{"formula": "PtAg2", "sg": "Immm", "case": "spin-orbit: if heavy", "xc": "Ziman's formula (on r²SCAN's electron-phonon coupling, with PBEsol's spin-orbit correction)", "relative increase in electron-phonon resistivity with temperature at room temperature in r²SCAN (spin-orbit correction included, if any) [% per K]": 0.347}
{"formula": "AuI2", "sg": "C2/m", "xc": "Ziman's formula (on r²SCAN's electron-phonon coupling, with PBEsol's spin-orbit correction)", "relative increase in electron-phonon resistivity with temperature at room temperature in r²SCAN (spin-orbit correction included, if any) [% per K]": 0.339}
{"formula": "Ta3Mo", "sg": "Immm", "xc": "Ziman's formula (on r²SCAN's electron-phonon coupling, with PBEsol's spin-orbit correction)", "relative increase in electron-phonon resistivity with temperature at room temperature in r²SCAN (spin-orbit correction included, if any) [% per K]": 0.358}
{"formula": "HfBeSi", "sg": "P6_3/mmc", "xc": "Ziman's formula (on r²SCAN's electron-phonon coupling, with PBEsol's spin-orbit correction)", "relative increase in electron-phonon resistivity with temperature at room temperature in r²SCAN (spin-orbit correction included, if any) [% per K]": 0.426}
{"formula": "TiPt8", "sg": "I4/mmm", "xc": "Ziman's formula (on r²SCAN's electron-phonon coupling, with PBEsol's spin-orbit correction)", "relative increase in electron-phonon resistivity with temperature at room temperature in r²SCAN (spin-orbit correction included, if any) [% per K]": 0.351}
{"formula": "Zr2Ta2C3", "sg": "R-3m", "case": "spin-orbit: if heavy", "xc": "Ziman's formula (on r²SCAN's electron-phonon coupling, with PBEsol's spin-orbit correction)", "relative increase in electron-phonon resistivity with temperature at room temperature in r²SCAN (spin-orbit correction included, if any) [% per K]": 0.480}
{"formula": "Rb3Au7", "sg": "Cmmm", "xc": "Ziman's formula (on r²SCAN's electron-phonon coupling, with PBEsol's spin-orbit correction)", "relative increase in electron-phonon resistivity with temperature at room temperature in r²SCAN (spin-orbit correction included, if any) [% per K]": 0.338}
{"formula": "Y4Mg3Sn", "sg": "R-3m", "xc": "Ziman's formula (on r²SCAN's electron-phonon coupling, with PBEsol's spin-orbit correction)", "relative increase in electron-phonon resistivity with temperature at room temperature in r²SCAN (spin-orbit correction included, if any) [% per K]": 0.354}
{"formula": "Nb3Au2", "sg": "I4/mmm", "xc": "Ziman's formula (on r²SCAN's electron-phonon coupling, with PBEsol's spin-orbit correction)", "relative increase in electron-phonon resistivity with temperature at room temperature in r²SCAN (spin-orbit correction included, if any) [% per K]": 0.362}
{"formula": "InSnTe2", "sg": "R-3m", "xc": "Ziman's formula (on r²SCAN's electron-phonon coupling, with PBEsol's spin-orbit correction)", "relative increase in electron-phonon resistivity with temperature at room temperature in r²SCAN (spin-orbit correction included, if any) [% per K]": 0.339}
{"formula": "Ta2W5", "sg": "I4/mmm", "case": "spin-orbit: if heavy", "xc": "Ziman's formula (on r²SCAN's electron-phonon coupling, with PBEsol's spin-orbit correction)", "relative increase in electron-phonon resistivity with temperature at room temperature in r²SCAN (spin-orbit correction included, if any) [% per K]": 0.367}
{"formula": "Ta2NiAs", "sg": "P2_1/m", "xc": "Ziman's formula (on r²SCAN's electron-phonon coupling, with PBEsol's spin-orbit correction)", "relative increase in electron-phonon resistivity with temperature at room temperature in r²SCAN (spin-orbit correction included, if any) [% per K]": 0.359}